We ran hybrid DFT (HSE06) on BaSn₂S₄ (Pnma) and found that its optical dielectric constant is 5.26, its refractive index is 2.29, its birefringence is 0.250, its normal-incidence reflectance below the band gap is 0.154 and its electronic polarizability is 30.8 Å³ per formula unit. We ran hybrid DFT (HSE06) on Tl₆TeO₆ (R3̄) and found that its optical dielectric constant is 6.43, its refractive index is 2.54, its birefringence is 0.050, its normal-incidence reflectance below the band gap is 0.189 and its electronic polarizability is 39.0 Å³ per formula unit.